{"formula": "pristine RuAl(110)", "case": "surface Ru atom (bonded to 6 Al and 4 Ru, and to 2 C of the adsorbate; 0.2 Å above the adsorbate-free surface's top heavy atom; one of 2 alike) beside intact adsorbed (benzene)(1,3-cyclohexadiene)ruthenium, coverage 1.00 per nm²", "xc": "r2SCAN+rVV10", "remark": "partly dissociated, with a bond stretched by over 18%; at best metastable, as a reacted form is lower", "shortest Ru–Al bond [Å]": 2.57, "longest Ru–Al bond length [Å]": 2.74, "lower end of the Ru–Ru bond-length range [Å]": 2.97, "longest Ru–Ru bond length [Å]": 3.18, "d_min(Ru_surf–C_ads) [Å]": 2.22, "length of the longest ruthenium–carbon bond to the adsorbed species [Å]": 2.28}